Computed values

[r2SCAN+rVV10] amorphous SiOCN containing 11 atomic percent hydrogen (modeled as Si₄₀O₄₀N₁₈C₁₀H₁₄), reaction Si-O + HBr → Si-Br + H-O of one molecule with one Si-O bond, activated complex for one scissile bond (1.63 Å, chosen for a low TS), attacked Si center bound to 4 O, leaving-group O to 2 Si at 144° to the scissile bond (remark: the glass is a bond-switching model): Si–O distance for the scissile bond (attacked to departing atom) = 1.80 Å, interatomic distance from the attacked Si center to the Br of the reacting molecule = 2.81 Å, distance between the Br of the molecule and the transferred H = 2.04 Å, O(leaving)–H(transferred) distance = 1.04 Å